Relaxed structures from a DFT study of SiH(NMe2)3 adsorbed on Si(111), with one Cl on each top Si atom

They can include metastable forms and reference structures, such as a clean host or a free molecule. Learned potentials proposed many of the starting structures, and made any amorphous part.

A slab (C6Cl9H28N3Si55), relaxed in r2SCAN+rVV10 with the first 27 atoms held:
101
Lattice="11.531 0 0 -5.7655 9.9862 0 0 0 32" pbc="T T F"
H 1.921 1.11 5
H 5.765 1.11 5
H 9.609 1.11 5
H 0 4.439 5
H 3.843 4.439 5
H 7.687 4.439 5
H -1.922 7.767 5
H 1.921 7.767 5
H 5.765 7.767 5
Si 1.922 1.11 6.495
Si 5.766 1.11 6.495
Si 9.609 1.11 6.495
Si 0 4.438 6.495
Si 3.844 4.438 6.495
Si 7.687 4.438 6.495
Si -1.922 7.767 6.495
Si 1.922 7.767 6.495
Si 5.766 7.767 6.495
Si 0 0 7.28
Si 3.844 0 7.28
Si 7.687 0 7.28
Si -1.922 3.329 7.28
Si 1.922 3.329 7.28
Si 5.766 3.329 7.28
Si -3.844 6.657 7.28
Si 0 6.657 7.28
Si 3.844 6.657 7.28
Si 0 0 9.628
Si 3.844 -0.001 9.628
Si 7.687 0 9.629
Si -1.923 3.33 9.628
Si 1.922 3.329 9.629
Si 5.766 3.329 9.629
Si 0.002 6.658 9.629
Si 3.844 6.657 9.629
Si 7.687 6.656 9.628
Si -0.001 2.22 10.413
Si 3.845 2.218 10.413
Si 7.687 2.219 10.416
Si -1.92 5.549 10.413
Si 1.924 5.547 10.418
Si 5.765 5.548 10.418
Si -3.843 8.875 10.413
Si 0.001 8.877 10.418
Si 3.844 8.877 10.415
Si -0.002 2.22 12.767
Si 3.844 2.218 12.766
Si 7.686 2.219 12.772
Si 1.925 5.547 12.775
Si 5.763 5.547 12.775
Si -1.92 5.551 12.767
Si -3.843 8.875 12.767
Si 0.001 8.878 12.774
Si 3.843 8.878 12.77
Si 1.92 1.109 13.529
Si 5.764 1.111 13.546
Si 9.609 1.111 13.542
Si 0 4.438 13.539
Si 3.844 4.432 13.549
Si 7.691 4.441 13.534
Si -1.921 7.768 13.543
Si 1.924 7.767 13.542
Si 5.766 7.769 13.538
Cl 1.919 1.11 15.591
Cl 5.758 1.117 15.61
Cl 9.608 1.113 15.605
Cl -0.002 4.438 15.601
Cl 3.848 4.402 15.611
Cl 7.704 4.446 15.597
Cl -1.922 7.77 15.606
Cl 1.929 7.766 15.606
Cl 5.764 7.777 15.601
H 5.719 5.548 17.519
H 1.977 5.754 17.815
H 3.75 2.177 17.925
H 6.449 3.205 17.898
H 1.807 4.015 18.093
H 2.236 1.384 18.402
C 5.307 5.585 18.533
H 4.41 6.206 18.506
C 1.67 4.996 18.552
C 3.268 1.601 18.716
H 0.595 5.134 18.735
H 3.788 0.637 18.804
C 6.13 3.359 18.937
N 4.986 4.249 18.995
H 6.053 6.083 19.172
H 5.878 2.388 19.363
H 6.992 3.761 19.491
N 2.42 5.087 19.785
H 2.553 7.204 19.878
N 3.298 2.329 19.965
Si 3.697 3.988 20.108
C 2.236 6.339 20.482
H 1.18 6.491 20.74
H 1.534 1.497 20.797
C 2.597 1.647 21.033
H 3.038 0.659 21.219
H 2.814 6.345 21.407
H 4.033 4.231 21.539
H 2.659 2.222 21.957

A slab (C6Cl9H28N3Si55), relaxed in r2SCAN+rVV10 with the first 27 atoms held:
101
Lattice="11.531 0 0 -5.7655 9.9862 0 0 0 32" pbc="T T F"
H 1.921 1.11 5
H 5.765 1.11 5
H 9.609 1.11 5
H 0 4.439 5
H 3.843 4.439 5
H 7.687 4.439 5
H -1.922 7.767 5
H 1.921 7.767 5
H 5.765 7.767 5
Si 1.922 1.11 6.495
Si 5.766 1.11 6.495
Si 9.609 1.11 6.495
Si 0 4.438 6.495
Si 3.844 4.438 6.495
Si 7.687 4.438 6.495
Si -1.922 7.767 6.495
Si 1.922 7.767 6.495
Si 5.766 7.767 6.495
Si 0 0 7.28
Si 3.844 0 7.28
Si 7.687 0 7.28
Si -1.922 3.329 7.28
Si 1.922 3.329 7.28
Si 5.766 3.329 7.28
Si -3.844 6.657 7.28
Si 0 6.657 7.28
Si 3.844 6.657 7.28
Si -0.001 0.002 9.628
Si 3.844 -0.001 9.627
Si 7.688 -0.001 9.629
Si -1.922 3.327 9.628
Si 1.923 3.33 9.629
Si 5.766 3.327 9.628
Si -3.843 6.657 9.628
Si 0.001 6.657 9.629
Si 3.844 6.658 9.629
Si 0.002 2.221 10.416
Si 3.844 2.218 10.414
Si 7.688 2.218 10.417
Si -1.921 5.546 10.413
Si 1.923 5.55 10.418
Si 5.767 5.546 10.413
Si -3.845 8.877 10.412
Si 0.001 8.876 10.414
Si 3.845 8.876 10.417
Si 0.003 2.222 12.772
Si 3.844 2.217 12.768
Si 7.688 2.217 12.774
Si -1.921 5.545 12.768
Si 5.768 5.546 12.767
Si 1.924 5.552 12.774
Si -3.846 8.878 12.766
Si 0 8.875 12.768
Si 3.844 8.876 12.773
Si 1.923 1.109 13.542
Si 5.765 1.107 13.542
Si 9.614 1.11 13.54
Si 0.003 4.442 13.545
Si 3.846 4.436 13.534
Si 7.689 4.436 13.542
Si -1.925 7.765 13.528
Si 1.922 7.771 13.549
Si 5.767 7.764 13.537
Cl 1.924 1.108 15.605
Cl 5.762 1.099 15.605
Cl 9.625 1.112 15.603
Cl 3.854 4.432 15.596
Cl 7.692 4.434 15.604
Cl 0.009 4.454 15.608
Cl -1.934 7.76 15.589
Cl 1.914 7.792 15.613
Cl 5.769 7.752 15.6
H 7.775 0.043 17.64
H 2.69 6.186 17.836
H 4.096 8.691 17.776
H 0.021 6.858 18.02
H 1.877 4.659 18.223
H -0.972 8.312 18.189
H 3.597 4.861 18.586
C 2.63 5.384 18.571
C -0.669 7.378 18.689
C 1.845 9.805 18.7
H -1.568 6.756 18.796
C 3.864 8.508 18.832
H 0.77 9.796 18.882
N 2.43 8.524 19.047
H 4.283 7.542 19.114
H 8.05 0.643 19.282
H 4.374 9.287 19.419
N 2.312 5.914 19.876
N -0.049 7.629 19.97
Si 1.649 7.469 20.161
H -1.24 9.293 20.525
H 1.394 4.166 20.651
C 2.194 4.883 20.886
C -0.915 8.311 20.904
H 3.13 4.318 20.976
H -1.82 7.723 21.102
H 1.87 7.752 21.607
H 1.974 5.325 21.859
H -0.4 8.469 21.851

A slab (C6Cl9H28N3Si55), relaxed in r2SCAN+rVV10 with the first 27 atoms held:
101
Lattice="11.531 0 0 -5.7655 9.9862 0 0 0 32" pbc="T T F"
H 1.921 1.11 5
H 5.765 1.11 5
H 9.609 1.11 5
H 0 4.439 5
H 3.843 4.439 5
H 7.687 4.439 5
H -1.922 7.767 5
H 1.921 7.767 5
H 5.765 7.767 5
Si 1.922 1.11 6.495
Si 5.766 1.11 6.495
Si 9.609 1.11 6.495
Si 0 4.438 6.495
Si 3.844 4.438 6.495
Si 7.687 4.438 6.495
Si -1.922 7.767 6.495
Si 1.922 7.767 6.495
Si 5.766 7.767 6.495
Si 0 0 7.28
Si 3.844 0 7.28
Si 7.687 0 7.28
Si -1.922 3.329 7.28
Si 1.922 3.329 7.28
Si 5.766 3.329 7.28
Si -3.844 6.657 7.28
Si 0 6.657 7.28
Si 3.844 6.657 7.28
Si 0.001 0 9.627
Si 3.843 0 9.627
Si 7.688 0.001 9.629
Si -1.922 3.329 9.628
Si 1.922 3.33 9.629
Si 5.767 3.329 9.629
Si -3.843 6.656 9.627
Si 0.001 6.657 9.63
Si 3.843 6.657 9.63
Si 0 2.219 10.412
Si 3.845 2.219 10.412
Si 7.688 2.219 10.419
Si -1.921 5.547 10.416
Si 1.923 5.547 10.422
Si 5.766 5.547 10.416
Si -3.843 8.874 10.412
Si -0.001 8.877 10.412
Si 3.846 8.877 10.412
Si 0 2.22 12.765
Si 3.845 2.22 12.765
Si 7.688 2.219 12.776
Si -1.921 5.546 12.771
Si 1.923 5.547 12.781
Si 5.766 5.546 12.771
Si -3.843 8.873 12.766
Si -0.002 8.879 12.766
Si 3.847 8.879 12.766
Si 1.923 1.107 13.524
Si 5.764 1.109 13.543
Si 9.613 1.109 13.543
Si -0.002 4.435 13.546
Si 3.848 4.435 13.546
Si 7.689 4.439 13.545
Si -1.92 7.766 13.54
Si 1.923 7.774 13.529
Si 5.766 7.766 13.539
Cl 1.923 1.101 15.588
Cl 5.755 1.109 15.606
Cl 9.624 1.11 15.606
Cl -0.015 4.418 15.606
Cl 3.863 4.418 15.607
Cl 7.689 4.441 15.608
Cl -1.917 7.763 15.604
Cl 1.925 7.806 15.59
Cl 5.766 7.763 15.603
H 1.925 5.666 17.446
H 3.799 6.935 17.896
H 0.077 6.971 17.91
H 0.671 1.946 17.992
H 3.135 1.927 17.998
H 5.246 6.381 18.75
Si 1.924 5.072 18.801
H -1.375 6.446 18.773
C 3.11 2.548 18.904
C 0.702 2.565 18.899
H -0.177 3.208 18.898
H 3.998 3.179 18.903
C -0.315 6.713 18.894
C 4.194 6.672 18.878
N 1.911 3.361 18.958
N 0.433 5.612 19.462
N 3.425 5.591 19.456
H -0.273 7.612 19.526
H 4.176 7.575 19.507
H 0.635 1.886 19.761
H 3.166 1.87 19.767
H -1.091 4.9 20.733
H 4.941 4.852 20.721
C -0.04 5.216 20.77
C 3.896 5.19 20.762
H 0.547 4.377 21.147
H 3.294 4.366 21.147
H 0.031 6.037 21.497
H 3.848 6.016 21.487

A slab (C6Cl9H28N3Si55), relaxed in r2SCAN+rVV10 with the first 27 atoms held:
101
Lattice="11.531 0 0 -5.7655 9.9862 0 0 0 32" pbc="T T F"
H 1.921 1.11 5
H 5.765 1.11 5
H 9.609 1.11 5
H 0 4.439 5
H 3.843 4.439 5
H 7.687 4.439 5
H -1.922 7.767 5
H 1.921 7.767 5
H 5.765 7.767 5
Si 1.922 1.11 6.495
Si 5.766 1.11 6.495
Si 9.609 1.11 6.495
Si 0 4.438 6.495
Si 3.844 4.438 6.495
Si 7.687 4.438 6.495
Si -1.922 7.767 6.495
Si 1.922 7.767 6.495
Si 5.766 7.767 6.495
Si 0 0 7.28
Si 3.844 0 7.28
Si 7.687 0 7.28
Si -1.922 3.329 7.28
Si 1.922 3.329 7.28
Si 5.766 3.329 7.28
Si -3.844 6.657 7.28
Si 0 6.657 7.28
Si 3.844 6.657 7.28
Si 0 -0.001 9.629
Si 3.844 0 9.628
Si 7.687 0 9.629
Si 1.921 3.329 9.628
Si 5.766 3.328 9.628
Si 9.608 3.329 9.629
Si -3.84 6.655 9.626
Si 0 6.659 9.629
Si 3.845 6.657 9.629
Si -0.001 2.219 10.413
Si 3.844 2.218 10.414
Si 7.687 2.218 10.418
Si -1.918 5.546 10.419
Si 1.922 5.549 10.413
Si 5.769 5.548 10.41
Si -3.842 8.872 10.41
Si 0 8.878 10.418
Si 3.844 8.876 10.416
Si -0.002 2.219 12.767
Si 3.841 2.22 12.769
Si 7.685 2.217 12.774
Si -1.916 5.546 12.776
Si 1.923 5.55 12.767
Si 5.77 5.547 12.763
Si -3.843 8.87 12.762
Si -0.001 8.88 12.775
Si 3.844 8.876 12.773
Si 1.918 1.101 13.524
Si 5.761 1.114 13.55
Si 9.61 1.109 13.543
Si 0.008 4.435 13.547
Si 3.847 4.443 13.53
Si 7.691 4.437 13.539
Si -1.921 7.766 13.543
Si 1.921 7.767 13.541
Si 5.766 7.764 13.538
Cl 1.907 1.077 15.583
Cl 5.747 1.127 15.613
Cl 9.613 1.111 15.607
Cl 0.03 4.423 15.611
Cl 7.691 4.434 15.603
Cl 3.861 4.46 15.587
Cl -1.921 7.767 15.606
Cl 1.919 7.766 15.604
Cl 5.767 7.757 15.602
H 3.046 2.526 17.634
H 5.805 5.418 17.753
H 3.675 6.51 17.786
H 0.791 2.35 18.168
H 4.067 0.568 18.352
H 6.065 3.945 18.704
C 5.565 4.913 18.698
H 2.346 5.838 18.747
C 3.423 6.004 18.728
N 4.133 4.746 18.848
Si 3.359 3.213 18.909
H -0.197 3.584 18.962
C 0.605 2.85 19.12
H 5.643 0.468 19.153
C 4.592 0.757 19.291
H 5.981 5.525 19.511
H 3.684 6.688 19.547
N 1.81 3.492 19.596
N 4.485 2.153 19.657
H 0.227 2.1 19.831
H 4.166 0.094 20.058
H 6.237 2.241 20.825
H 0.864 4.967 20.771
C 5.164 2.468 20.894
C 1.629 4.183 20.854
H 5.061 3.529 21.125
H 2.561 4.659 21.164
H 4.762 1.893 21.741
H 1.312 3.498 21.654
